According to HSE06 on r²SCAN geometries, an H atom (neighbours Zn at 1.82 Å (which has 4 O), In at 1.96 Å (5 O); nearest O at 2.61 and 2.70 Å) at interstitial H (charge -1; as H on metal; nearest metals Zn at 1.8 Å, In at 2.0 Å, Zn at 2.8 Å, Zn at 3.0 Å and In at 3.0 Å) in amorphous In-Zn-O with In:Zn = 1:2 (remark: such values missed their lab check, which had only other elements; a learned potential made the glass; usually not the lowest form at this charge) has a C_Q (e²qQ/h) of ²H of 0.048 MHz and an EFG asymmetry parameter η of 0.14.
According to DFT-r2SCAN, an H atom (neighbours Zn at 1.64 Å (which has 3 O), Zn at 1.67 Å (3 O); nearest O at 2.89 and 2.89 Å) at an O vacancy holding two H (charge +2; as one H on metal and a hydroxyl; the missing O was bonded to 1 Ga and 3 Zn; nearest metals Zn at 1.7 Å, Zn at 2.0 Å, Zn at 2.9 Å, Ga at 3.0 Å and Zn at 3.1 Å) in amorphous Ga-Zn oxide (Ga:Zn = 1:2) (remark: such values missed their lab check, which had only other elements; a learned potential made the glass; includes a lasting rearrangement of the glass; the sign means little, as η is near 1) has a C_Q (e²qQ/h) of ²H of 0.048 MHz and an EFG asymmetry parameter η of 1.
According to DFT-r2SCAN, an H atom (neighbours In at 1.87 Å (which has 5 O), In at 2.08 Å (6 O); nearest O at 2.58 and 2.59 Å) at interstitial H (charge -1; as H on metal; nearest metals In at 1.9 Å, In at 2.1 Å, Zn at 2.7 Å, Zn at 2.9 Å and In at 3.1 Å) in a-In–Ga–Zn–O with cation ratio In:Ga:Zn = 5:1:6 (remark: such values missed their lab check, which had only other elements; a learned potential made the glass; usually not the lowest form at this charge) has a C_Q (e²qQ/h) of ²H of 0.053 MHz and an EFG asymmetry parameter η of 0.08.
At the LAK on r²SCAN geometries level, an H atom (neighbours Zn at 1.73 Å (which has 3 O), In at 2.41 Å (5 O); nearest O at 2.80 and 2.81 Å) at an O vacancy holding one H (charge +1; as H on metal; the missing O was bonded to 2 In and 2 Zn; nearest metals Zn at 2.0 Å, In at 2.3 Å, In at 2.3 Å, Zn at 3.0 Å and Zn at 3.1 Å) in a-In–Ga–Zn–O with cation ratio In:Ga:Zn = 2:1:3 (remark: such values missed their lab check, which had only other elements; a learned potential made the glass) shows a C_Q (e²qQ/h) of ²H of 0.041 MHz and an EFG asymmetry parameter η of 0.20.
At the LAK on r²SCAN geometries level, an H atom (neighbours In at 1.74 Å (which has 5 O); nearest O at 2.53 and 2.55 Å) at interstitial H (charge -1; as H on metal; nearest metals In at 1.7 Å, In at 2.7 Å, In at 2.9 Å, In at 3.3 Å and In at 3.4 Å) in amorphous In-Ga-O with In:Ga = 2:1 (remark: such values missed their lab check, which had only other elements; a learned potential made the glass; usually not the lowest form at this charge; includes a lasting rearrangement of the glass) shows a C_Q (e²qQ/h) of ²H of 0.064 MHz and an EFG asymmetry parameter η of 0.02.
At the HSE06 on r²SCAN geometries level, an H atom (neighbours Zn at 1.69 Å (which has 2 O), Zn at 1.82 Å (3 O); nearest O at 2.54 and 2.58 Å) at an O vacancy with one H 2.2 Å away (charge -1; as H on metal; the missing O was bonded to 1 In, 1 Ga and 2 Zn; the metals nearest to the vacant site are Zn at 1.4 Å, Ga at 1.5 Å, Zn at 2.0 Å, In at 2.4 Å and Zn at 3.4 Å) in a-In–Ga–Zn–O with cation ratio In:Ga:Zn = 4:2:3 (remark: such values missed their lab check, which had only other elements; a learned potential made the glass; it may ionize in a larger cell; metals trap two of the electrons, and in HSE06 such forms are almost never as stable as charge +1; the sign means little, as η is near 1) shows a C_Q (e²qQ/h) of ²H of 0.032 MHz and an EFG asymmetry parameter η of 0.96.
At the LAK on r²SCAN geometries level, an H atom (neighbours Ga at 1.66 Å (which has 3 O), Ga at 1.77 Å (3 O); nearest O at 2.55 and 2.65 Å) at an O vacancy holding one H (charge +1; as H on metal; the missing O was bonded to 3 Ga and 1 Zn; nearest metals Ga at 1.7 Å, Ga at 2.1 Å, Ga at 2.3 Å, Zn at 2.8 Å and Ga at 3.5 Å) in amorphous Ga-Zn-O with Ga:Zn = 5:1 (remark: such values missed their lab check, which had only other elements; a learned potential made the glass) shows a C_Q (e²qQ/h) of ²H of 0.073 MHz and an EFG asymmetry parameter η of 0.32.
According to LAK on r²SCAN geometries, an H atom (neighbours Ga at 1.57 Å (which has 4 O); nearest O at 2.34 and 2.44 Å) at interstitial H (charge -1; as H on metal; nearest metals Ga at 1.6 Å, Zn at 2.4 Å, Ga at 2.8 Å, Zn at 2.9 Å and Ga at 3.0 Å) in a-In–Ga–Zn–O with cation ratio In:Ga:Zn = 1:4:1 (remark: such values missed their lab check, which had only other elements; a learned potential made the glass; usually not the lowest form at this charge) has a C_Q (e²qQ/h) of ²H of 0.071 MHz and an EFG asymmetry parameter η of 0.05.
At the HSE06 on r²SCAN geometries level, an H atom (of a hydroxyl; nearest O at 0.996 and 1.65 Å; its O has Ga at 1.85 Å (which has 4 O), Zn at 1.97 Å (4 O)) at interstitial H (charge -1; as a hydroxyl; nearest metals Ga at 2.3 Å, Zn at 2.5 Å, Ga at 2.5 Å, Ga at 2.8 Å and Zn at 3.0 Å) in amorphous In-Ga-Zn oxide (In:Ga:Zn = 1:1:2) (remark: such values missed their lab check, which had only other elements; a learned potential made the glass; metals trap two of the electrons, and in HSE06 such forms are almost never as stable as charge +1; includes a lasting rearrangement of the glass) shows a C_Q (e²qQ/h) of ²H of 0.199 MHz and an EFG asymmetry parameter η of 0.11.
According to DFT-r2SCAN, an H atom (of a hydroxyl; nearest O at 0.971 and 2.54 Å; its O has Ga at 1.93 Å (which has 5 O), In at 2.41 Å (7 O)) at interstitial H (charge +1; as a hydroxyl; nearest metals Ga at 2.3 Å, In at 2.7 Å, Ga at 3.1 Å, In at 3.3 Å and Ga at 3.3 Å) in amorphous In-Ga-O with In:Ga = 1:2 (remark: such values missed their lab check, which had only other elements; a learned potential made the glass) has a C_Q (e²qQ/h) of ²H of 0.288 MHz and an EFG asymmetry parameter η of 0.07.
According to DFT-r2SCAN, an H atom (of a hydroxyl; nearest O at 1.002 and 1.65 Å; its O has Ga at 1.83 Å (which has 4 O), Zn at 1.97 Å (5 O)) at interstitial H (charge -1; as a hydroxyl; nearest metals Ga at 2.4 Å, Zn at 2.4 Å, In at 2.5 Å, In at 2.8 Å and Ga at 3.3 Å) in a-InGaZnO<sub>4</sub> obtained at a quenching rate of 3 K ps⁻¹ (remark: such values missed their lab check, which had only other elements; a learned potential made the glass; it may ionize in a larger cell; metals trap two of the electrons, and in HSE06 such forms are almost never as stable as charge +1; includes a lasting rearrangement of the glass) has a C_Q (e²qQ/h) of ²H of 0.184 MHz and an EFG asymmetry parameter η of 0.13.
According to LAK on r²SCAN geometries, an H atom (of a hydroxyl; nearest O at 0.996 and 1.71 Å; its O has Zn at 1.98 Å (which has 3 O), Zn at 2.01 Å (5 O), Zn at 2.08 Å (4 O)) at interstitial H (charge -1; as a hydroxyl; nearest metals Zn at 2.4 Å, Zn at 2.4 Å, Zn at 2.4 Å, Zn at 2.6 Å and Zn at 2.7 Å) in amorphous In-Zn-O with In:Zn = 1:5 (remark: such values missed their lab check, which had only other elements; a learned potential made the glass; metals trap two of the electrons, and in HSE06 such forms are almost never as stable as charge +1; includes a lasting rearrangement of the glass) has a C_Q (e²qQ/h) of ²H of 0.195 MHz and an EFG asymmetry parameter η of 0.02.
According to LAK on r²SCAN geometries, an H atom (neighbours Zn at 1.61 Å (which has 3 O), Ga at 1.84 Å (4 O); nearest O at 2.44 and 2.51 Å) at an O vacancy holding one H (charge -1; as H on metal; the missing O was bonded to 1 Ga and 3 Zn; nearest metals Ga at 1.6 Å, Zn at 1.8 Å, Zn at 2.1 Å, Zn at 2.7 Å and Ga at 3.2 Å) in amorphous Ga-Zn-O with Ga:Zn = 1:5 (remark: such values missed their lab check, which had only other elements; a learned potential made the glass; metals trap two of the electrons, and in HSE06 such forms are almost never as stable as charge +1) has a C_Q (e²qQ/h) of ²H of 0.049 MHz and an EFG asymmetry parameter η of 0.81.
According to DFT-r2SCAN, an H atom (neighbours In at 1.85 Å (which has 4 O), In at 1.91 Å (4 O); nearest O at 2.48 and 2.73 Å; H at 2.15 Å) at an O vacancy holding two H (charge 0; as two H on metals; the missing O was bonded to 1 In and 2 Ga; nearest metals Ga at 2.0 Å, In at 2.1 Å, Ga at 2.5 Å, In at 3.0 Å and Ga at 3.4 Å) in a-In–Ga–Zn–O with cation ratio In:Ga:Zn = 2:3:1 (remark: such values missed their lab check, which had only other elements; a learned potential made the glass) has a C_Q (e²qQ/h) of ²H of 0.048 MHz and an EFG asymmetry parameter η of 0.61.
At the DFT-r2SCAN level, an H atom (of a hydroxyl; nearest O at 0.990 and 1.75 Å; its O has Ga at 1.87 Å (which has 4 O), Ga at 1.94 Å (5 O)) at interstitial H (charge +1; as a hydroxyl; nearest metals Zn at 2.3 Å, Ga at 2.4 Å, Zn at 2.5 Å, Ga at 2.6 Å and Zn at 3.1 Å) in a-In–Ga–Zn–O with cation ratio In:Ga:Zn = 1:1:4 (remark: such values missed their lab check, which had only other elements; a learned potential made the glass; includes a lasting rearrangement of the glass) shows a C_Q (e²qQ/h) of ²H of 0.214 MHz and an EFG asymmetry parameter η of 0.08.
At the DFT-r2SCAN level, an H atom (of a hydroxyl; nearest O at 1.016 and 1.62 Å; its O has Zn at 2.09 Å (which has 4 O), In at 2.19 Å (5 O), In at 2.28 Å (5 O)) at interstitial H (charge -1; as a hydroxyl; nearest metals Zn at 2.5 Å, In at 2.7 Å, In at 2.9 Å, In at 2.9 Å and In at 3.1 Å) in amorphous In-Zn-O with In:Zn = 5:1 (remark: such values missed their lab check, which had only other elements; a learned potential made the glass; it may ionize in a larger cell; metals trap two of the electrons, and in HSE06 such forms are almost never as stable as charge +1; includes a lasting rearrangement of the glass) shows a C_Q (e²qQ/h) of ²H of 0.166 MHz and an EFG asymmetry parameter η of 0.03.
At the DFT-r2SCAN level, an H atom (neighbours Zn at 1.62 Å (which has 3 O), Zn at 1.72 Å (3 O); nearest O at 2.60 and 2.77 Å) at an O vacancy holding one H (charge +1; as H on metal; the missing O was bonded to 2 In and 2 Zn; nearest metals Zn at 1.8 Å, Zn at 2.0 Å, In at 2.1 Å, In at 3.0 Å and In at 3.7 Å) in amorphous In-Zn-O with In:Zn = 2:1 (remark: such values missed their lab check, which had only other elements; a learned potential made the glass; includes a lasting rearrangement of the glass) shows a C_Q (e²qQ/h) of ²H of 0.054 MHz and an EFG asymmetry parameter η of 0.58.
According to DFT-r2SCAN, an H atom (neighbours In at 1.76 Å (which has 4 O), In at 2.25 Å (3 O); nearest O at 2.38 and 2.63 Å) at an O vacancy with one H 2.3 Å away (charge -1; as H on metal; the missing O was bonded to 3 In; the metals nearest to the vacant site are In at 1.5 Å, In at 1.9 Å, In at 2.3 Å, In at 3.1 Å and In at 3.5 Å) in a-In–Ga–Zn–O with cation ratio In:Ga:Zn = 10:1:1 (remark: such values missed their lab check, which had only other elements; a learned potential made the glass; it may ionize in a larger cell; metals trap two of the electrons, and in HSE06 such forms are almost never as stable as charge +1) has a C_Q (e²qQ/h) of ²H of 0.049 MHz and an EFG asymmetry parameter η of 0.19.
According to DFT-r2SCAN, an H atom (neighbours Ga at 1.63 Å (which has 5 O), Zn at 2.19 Å (4 O); nearest O at 2.50 and 2.51 Å) at interstitial H (charge -1; as H on metal; nearest metals Ga at 1.6 Å, Zn at 2.2 Å, Ga at 2.5 Å, Zn at 2.9 Å and Zn at 3.0 Å) in amorphous Ga-Zn oxide (Ga:Zn = 1:1) (remark: such values missed their lab check, which had only other elements; a learned potential made the glass; usually not the lowest form at this charge) has a C_Q (e²qQ/h) of ²H of 0.057 MHz and an EFG asymmetry parameter η of 0.14.